DFT results

monoclinic hafnium oxide, Lu-on-Hf substitution complexed with a Ti-on-Hf substitution, charge +1, spin 1, about C1 symmetry, nucleus: O with 3 Hf at 2.03 to 2.16 Å, 4.04 Å from the atom with the most spin | DD-PBE0 on HSE06 geometries | a<sub>iso</sub>(¹⁷O): -6.42 MHz | electron–nuclear dipolar coupling constant T for ¹⁷O (A∥ = A<sub>iso</sub> + 2T): -6.29 MHz | oxygen-17 quadrupole coupling constant (QCC): -1.56 MHz | spin-up minus spin-down electron count in the atom's Voronoi cell: 0.076 electrons
Q³ α-cristobalite SiO<sub>2</sub>(101) surface (4.9 SiOH nm⁻²), band of the O-H stretch of weakly hydrogen-bonded OH bonded to Si (3 modes per cell) at the reacting site after the step O-SiMe3* + Al2Me6 → O-Al2Me5* + SiMe4 (earlier: SiMe3(NMe2) binds at O-H and loses NMe2 as HNMe2), 1.6 nm² cell | rev-vdW-DF2 (remark: the product may have lower forms) | avg. bond length (stretching bonds): 0.977 angstrom